Calculated properties

MnP-type SnPd, (210) slab | r²SCAN | surface energy σ 1.10 J m⁻²
Sc2Mn3Ir in C2/m, (100) surface | r²SCAN | E_vac − E_F 3.76 eV
TiFe5 in Cmmm | r²SCAN | average vacancy-set energy 1.74 eV
Cd31RuO16Te16 in C2 | r²SCAN (remark: the magnetic order is undecided) | largest local moment 2.02 μB | spontaneous magnetization 0.00 T | ferromagnetic stabilization energy relative to the lowest competing magnetic order -2 meV per magnetic atom
NbTi5C4 in C2/m, (11-2) slab | r²SCAN | surface energy σ 1.88 J m⁻²
TiZr3O in Pm-3m | r²SCAN | net magnetization 0.00 μB per atom
Zr4Cu4Si4As4H in P4mm, no spin | r²SCAN | average volume per atom 15.4 A^3/atom
LaB12 in Fm-3m | r²SCAN | average volume per atom 8.5 A^3/atom
Hg5AgPd6 in P2/m, (001) slab | r²SCAN | r2SCAN molecular adsorption energy of H2S -0.49 eV
Sn7CoLa3 in Amm2, (001) slab | r²SCAN (remark: on the La side of (001), next to La) | r2SCAN energy of H2O fragments coadsorbed on neighboring sites -2.05 eV
V4Ti2O9 in P-3c1, (10-14) slab | r²SCAN | surface energy σ 1.69 J m⁻²
eta-Nb3Fe3N in Fd-3m | r2SCAN+rVV10 | formation enthalpy -0.50 eV per atom
MoV in Cmmm | r²SCAN | average volume per atom 14.4 A^3/atom
Al2SiSe in I-42d | r2SCANh | computed energy gap 1.89 eV
Ni5Nb2 in Ibam | r²SCAN | net magnetization 0.00 μB per atom
TaMg2N3 in Cmc21 | HSE06 | average volume per atom 13.2 A^3/atom
Sn2CuNiLa in P4/nmm, (100) slab, slab: large | RPBE | H adsorption energy (RPBE) -0.536 eV
Sb2Te2S in R-3m, orbitals: S Sb Te | r2SCAN+D4 | relative Te-p weight at the valence band edge of the isolated layer 54 % | relative S-s weight at the conduction band edge of the isolated layer 5 % | S p contribution to the monolayer conduction band minimum 0.00 % | relative Sb-s weight at the conduction band edge of the isolated layer 8 % | Sb p contribution to the monolayer conduction band minimum 50 % | relative Te-s weight at the conduction band edge of the isolated layer 10 %
Ta3HfB4 in Pmm2 | r²SCAN | average volume per atom 11.6 A^3/atom
Zn2AsN3 in Cmc21 | DD-RSH-CAM with spin-orbit coupling | computed energy gap 3.48 eV
Li2Se2 in P-1 | HSE06 with spin-orbit coupling | computed energy gap 1.51 eV
Al6In17SbO36 in P1 | r²SCAN | ρ 6.52 g/cm³ | decomposition energy (negative if stable) 50 meV per atom | cohesive energy (E_coh) 4.92 eV per atom
Co8Ga in I4/mmm, dilute Sn solute | r²SCAN | solution energy of Sn 0.80 eV | dissolution energy of tin at saturation 0.80 eV | ΔV per Sn atom 6.5 Å3
SiSe in Cmc21, (010) slab | HSE06, as a correction to r2SCAN+rVV10 | E_vac − E_VBM (HSE06) 5.11 eV | hybrid-functional (HSE06) electron affinity at the most stable facet 3.86 eV
HfTeO5 in Cc, (100) slab | r²SCAN (remark: may be polar) | surface energy σ 1.34 J m⁻²
Co2Ca2Cl in P63/mmc | r²SCAN (remark: the magnetic order is undecided) | net magnetization 0.00 μB per atom
WScN3 in R3c | r²SCAN | ρ 7.79 g/cm³ | decomposition energy (negative if stable) 50 meV per atom | cohesive energy (E_coh) 6.37 eV per atom
Sn6SiO8 in P63mc | HSEsol | formation enthalpy -1.60 eV per atom
ZnCu2SiSe2S2 in Pmn21 | HSE06 with spin-orbit coupling | computed energy gap 2.29 eV
CdMg2Se3 in Cmc21 | r2SCAN+rVV10 | ρ 4.11 g/cm³ | decomposition energy (negative if stable) 14 meV per atom | cohesive energy (E_coh) 3.39 eV per atom
Mg2Rh3In in Cmmm | r²SCAN | formation enthalpy -0.55 eV per atom
PbYCuS3 in Pnma | r²SCAN | formation enthalpy -1.31 eV per atom